Calculated properties

the tetragonal GeO2 (110)/orthorhombic SiSe2 (010) heterojunction was studied in r²SCAN+rVV10 with HSE06 band edges, where its valence band offset (GeO2 relative to SiSe2) equals -2.87 eV and its conduction band offset (GeO2 relative to SiSe2) equals -1.77 eV.